Computed values

We ran r2SCAN+rVV10 on MnRh2Se4 [Fd-3m] and found that its largest site-resolved magnetic moment is 4.09 μ_B, its J_s is 0.00 T and its ferromagnetic stabilization energy relative to the lowest competing magnetic order is -83 meV per magnetic atom.
We ran HSE06 on Mg2CrNbO6 [R3] and found that its calculated minimum direct band gap is 4.12 eV.
We ran r2SCAN+rVV10 on SnBr2 [Pnnm] and found that its density ρ is 4.47 g cm⁻³ and its cohesive energy E_c is 2.92 eV atom⁻¹. As measured, SnBr2 (Pnma) has a density of 4.92 g/cm³ and a cohesive energy of 2.71 eV per atom (heats of formation).
We ran PBE on Rb2TlSn4 [I4mm] and found that its density ρ is 4.50 g cm⁻³, its energy above the lowest-energy combination of other phases is 25 meV atom⁻¹ and its cohesive energy E_c is 2.50 eV atom⁻¹.
When Co2TeO6 [P312] is calculated with r2SCAN+rVV10, the density ρ is 6.30 g cm⁻³, the energy above the lowest-energy combination of other phases is 74 meV atom⁻¹, the cohesive energy E_c is 4.48 eV atom⁻¹ and the D(E_F) is 0.39 per eV per atom.
When CuIrS3 [Pmma] is calculated with r2SCAN, the E_form is -0.4 eV atom⁻¹.
When Fe4O(BO3)3 [P3] is calculated with r2SCAN+U, the largest site-resolved magnetic moment is 3.97 μ_B, the J_s is 0.06 T and the ferromagnetic stabilization energy relative to the lowest competing magnetic order is -139 meV per magnetic atom.
We ran r2SCAN+rVV10 on LiCu3Se3 [C2/m] and found that its density ρ is 5.79 g cm⁻³, its energy above the lowest-energy combination of other phases is 11 meV atom⁻¹, its cohesive energy E_c is 3.59 eV atom⁻¹ and its D(E_F) is 0.45 per eV per atom.
We ran r2SCAN+rVV10 on TlPbXeF3 [P4/nmm] and found that its mean atomic volume is 26 Å^3/atom.
We ran r2SCAN+U on BaNi2F7 [R-3m] and found that its mean atomic volume is 14 Å^3/atom.
We ran r2SCAN on NaLiCr2F6 [Pc] and found that its density ρ is 3.34 g cm⁻³ and its cohesive energy E_c is 4.30 eV atom⁻¹.
When Ra2Sr(O2)3 [Immm] is calculated with HSE06, the mean atomic volume is 17 Å^3/atom.
We ran r2SCAN+U+rVV10 on vanadium(II) fluoride (VF2) [Pbca] and found that its maximum spin polarization of the current over all directions is 0.0 %, its largest altermagnetic band splitting is 0.00 eV, its mean altermagnetic spin-splitting energy ⟨ΔE⟩ is 0.000 eV and its altermagnetic (AM) stabilisation energy ΔE = min(E_non-AM) − min(E_AM) is -3.4 meV per magnetic atom.
When KCr3SiO8 [Cm] is calculated with r2SCAN (remark: the magnetic order is undecided), the net spin moment is 0.5 μB per atom.
We ran PBE on Cs3KPd [Pm-3m] and found that its mean atomic volume is 72 Å^3/atom.
When HT-clinoenstatite magnesium metasilicate is calculated with HSE06, the calculated E_gap is 6.6 eV. Experimentally, MgSiO3 (enstatite, Pbca) has a band gap of 8.8 eV (300 K, normal-incidence specular reflectance).